When Sc$_{2}$Ge$_{2}$Te$_{5}$ (P$\bar{3}$m1, #164) (-2.4% biaxial strain in the (0001) plane) is calculated with MS2, the calculated bandgap energy is 0.38 eV.